First-principles data

Formula  Space group  Method  Result  measured
LaBiS3  No. 11  r²SCAN+rVV10  theoretical least direct gap slope with log volume -1.05 eV; hydrostatic bulk modulus 63.5 GPa  -
lead zirconate  No. 32  r2SCAN  theoretical least direct gap slope with log volume 2.01 eV; hydrostatic bulk modulus 127 GPa  PbZrO3 (orthorhombic (I), Pbam): bulk modulus = 154 GPa (Birch-Murnaghan fit with K' fixed at 4, high-pressure X-ray diffraction)
Ba3SrNb2O9  No. 194  r2SCAN  theoretical least direct gap slope with log volume 0.20 eV; hydrostatic bulk modulus 88.7 GPa  -
ZnMnCr4Te8  No. 216  r²SCAN+rVV10  theoretical least direct gap slope with log volume -1.65 eV; log moment slope with log volume 0.45; hydrostatic bulk modulus 59.1 GPa  -